Simulation summary

Calculations on LaFe4Al8 intermetallic [I4/mmm, no. 139] (-2.25% isotropic strain within the (001) plane) with AM05 yield a density of states N(E) averaged over approximately E_F ± 0.4 eV of 0.635 states/eV per atom, a spin polarisation in the vicinity of the Fermi level of -30.76 % and a largest on-site spin moment of 1.432 μB.

Calculations on Co2NiGa [P4/mmm] with DFT-PBEsol yield a net magnetization of 0.73 μB per atom.